We ran r²SCAN on orthorhombic Au3Mo (space group No. 59) and found that its net magnetic moment is 0.65 μB per atom.